Simulation summary

We ran LDA on GeSbSe₃ (space group No. 148) and found that its theoretical band gap is 0.0 eV.